{"formula": "4H-SiC", "sg": "P63mc, no. 186", "case": "O-vacancy pair (O_C–Va_C), first defect on the hexagonal (h) and second on the cubic (k) C site, net magnetic moment 1 μB when the charge is +3 and 0 μB when it is +2", "xc": "r2SCAN", "remark": "one charge is never the lowest (negative U); the pair isn't bound at some charges; one charge would lose its carrier to a band; from an extrapolated curve; such barriers missed their lab check, and real ones can be far lower", "classical e⁻ capture barrier (CCD curve crossing, q_initial = +3) [eV]": 2.24}
{"formula": "wurtzite GaN", "sg": "P63mc", "case": "interstitial Ta, net spin 0 μB at charge +3 and 1 μB at charge +2", "xc": "HSE06", "remark": "the same atoms are lower as another defect; from an extrapolated curve; such barriers missed their lab check, and real ones can be far lower", "classical e⁻ capture barrier (CCD curve crossing, q_initial = +3) [eV]": 0.08}
{"formula": "beta-Si3N4", "sg": "P63/m", "case": "O on N's site next to a vacancy of N, on the N site with 3 Si neighbours at a mean 1.73 Å and the N site with 3 Si neighbours at a mean 1.74 Å, net spin 1 μB at charge +1 and 0 μB at charge 0", "xc": "DD-r2SCAN", "remark": "one charge is never the lowest (negative U); such barriers missed their lab check, and real ones can be far lower", "classical activation energy for hole capture at charge 0, from the CC diagram [eV]": 0.48, "hole capture barrier from Marcus theory (initial charge state 0) [eV]": 0.31}
{"formula": "monoclinic HfO2", "case": "Ti-vacancy pair (Ti_Hf–Va_O), O sublattice position coordinated by 3 Hf atoms, mean separation 2.08 Å, total spin magnetization 0 μB (charge state +2), 1 μB (charge state +1)", "xc": "HSE06", "remark": "the host also self-traps holes; such barriers missed their lab check, and real ones can be far lower", "classical activation energy for hole capture at charge +1, from the CC diagram [eV]": 1.09, "hole capture barrier from Marcus theory (initial charge state +1) [eV]": 1.01}
{"formula": "m-ZrO2", "case": "Tc replacing Zr, N↑ − N↓ equivalent to 1 μB at q = +2 and 2 μB at q = +1", "xc": "HSE06", "remark": "from an extrapolated curve; such barriers missed their lab check, and real ones can be far lower", "classical e⁻ capture barrier (CCD curve crossing, q_initial = +2) [eV]": 2.40}